compound, space group, system, functional, remark, result, lab value
C₃H₉AlCl₃P, P2₁/m, -, r²SCAN+rVV10, -, aluminum phonon band centre 364 cm⁻¹; carbon phonon band centre 673 cm⁻¹; phosphorus phonon band centre 419 cm⁻¹; hydrogen phonon band centre 1589 cm⁻¹; chlorine phonon band centre 155 cm⁻¹, -
chalcopyrite CuBSe₂, I4̄2d, -, DFT-r2SCAN, -, elastic compliance sum S11 + S12 at 0 K 7.27 1/TPa; elastic compliance constant s13 at T = 0 K -3.86 1/TPa; elastic compliance constant s33 at T = 0 K 11.4 1/TPa, -
Cu₃TaSe₃S, R3m, -, DFT-r2SCAN, -, specific isochoric heat capacity cv at T = 298 K 0.292 J g⁻¹ K⁻¹, -
Li2NbO3, C2/m, holes, r²SCAN + spin-orbit coupling, "The undoped crystal's own electrons and holes change the coefficient by 10 μV/K or more up to 10¹⁸ per cm³ at 600 K and up to 10¹⁹ at 900 K, and the second set's often at heavier doping and lower temperature too. Those values hang on the gap, and on giving electrons and holes the same relaxation time. r2SCAN usually makes a gap too narrow. HSE06 gives these bands a gap of 1.64 eV", Seebeck coefficient S at T = 600 K and doping concentration 1e+18 cm⁻³ 626 μV K⁻¹; Seebeck coefficient S at T = 600 K and doping concentration 1e+19 cm⁻³ 531 μV K⁻¹; Seebeck coefficient S at T = 600 K and doping concentration 1e+20 cm⁻³ 336 μV K⁻¹; Seebeck coefficient S at T = 600 K and doping concentration 1e+21 cm⁻³ 158 μV K⁻¹, -
InAsS, P21/m, -, r²SCAN+rVV10, -, indium phonon band centre 100 cm⁻¹; arsenic phonon band centre 154 cm⁻¹; sulfur phonon band centre 213 cm⁻¹, -
demicheleite-(I) (BiSI), Pnma, -, r²SCAN and r²SCAN+rVV10, -, static dielectric constant κ 38.5, -
KZn(CO₃)F, P6̄c2, CB electrons, r²SCAN + spin-orbit coupling, -, Seebeck coefficient S at T = 600 K and doping concentration 1e+18 cm⁻³ -515 μV K⁻¹; Seebeck coefficient S at T = 600 K and doping concentration 1e+19 cm⁻³ -319 μV K⁻¹; Seebeck coefficient S at T = 600 K and doping concentration 1e+20 cm⁻³ -140 μV K⁻¹, -
InP₄N₇, Pmn2₁, mobile holes (h⁺), HSE06 + spin-orbit coupling, -, max. power factor/τ (T = 300 K) 13 ×10¹⁰ W/(m K² s); max. power factor/τ (T = 600 K) 27 ×10¹⁰ W/(m K² s); max. power factor/τ (T = 900 K) 34 ×10¹⁰ W/(m K² s), -
SnSi2As4, P-42m, -, DFT-HSE06, -, high-frequency dielectric constant ε∞ 13.9; RI 3.73; n_max − n_min 0.238; optical reflectivity at photon energies below Eg 0.333; electronic polarisability 32.4 Å³ per formula unit, -
TiAl3, I4/mmm, "Ti 2p core level, reference: titanium, in space group 194", DFT-r2SCAN, -, binding energy relative to the Fermi level 453.60 eV; shift in binding energy -0.20 eV; core-level binding energy shift due to initial-state effects -0.22 eV; screening correction to the initial-state core-level shift 0.02 eV, -
SrLaFeRuO₆, Pc, -, DFT-HSE06, -, high-frequency dielectric constant ε∞ 6.19; RI 2.49; n_max − n_min 0.055; optical reflectivity at photon energies below Eg 0.182; electronic polarisability 18.5 Å³ per formula unit, -
chalcopyrite AgInS2, I-42d, -, DFT-r2SCAN, -, maximum phonon wavenumber 344 cm⁻¹; highest longitudinal-optic mode frequency at the Brillouin zone centre 344 cm⁻¹; average phonon wavenumber 171 cm⁻¹; Debye temperature from the mean phonon frequency 328 K; largest frequency gap in the phonon band structure 52 cm⁻¹; vibrational energy at 0 K 31.8 meV/atom, Debye temperature 201 K (chalcopyrite)
YNi₂Al₃, P6/mmm, -, DFT-r2SCAN, -, vibrational free energy F_vib at T = 50 K 41 meV/atom; vibrational free energy F_vib at T = 100 K 39 meV/atom; vibrational free energy F_vib at T = 200 K 26 meV/atom; vibrational free energy F_vib at T = 298 K 4 meV/atom; vibrational free energy F_vib at T = 600 K -107 meV/atom; vibrational free energy F_vib at T = 1000 K -313 meV/atom, -
SrCaS6, C2, electrons, HSE06 + spin-orbit coupling, -, Seebeck coefficient S at T = 600 K and doping concentration 1e+18 cm⁻³ -636 μV K⁻¹; Seebeck coefficient S at T = 600 K and doping concentration 1e+19 cm⁻³ -439 μV K⁻¹; Seebeck coefficient S at T = 600 K and doping concentration 1e+20 cm⁻³ -258 μV K⁻¹; Seebeck coefficient S at T = 600 K and doping concentration 1e+21 cm⁻³ -127 μV K⁻¹, -
LuU₄O₄S₅, I4/mmm, -, DFT-r2SCAN, -, enthalpy of formation -2.80 eV per atom, -
KZn₂(BO₃)Br₂, R32, -, DFT-r2SCAN, signs depend on the cell's orientation, clamped-ion electro-optic coefficient r11 0.41 pm/V; clamped-ion electro-optic coefficient r41 0.00 pm/V, -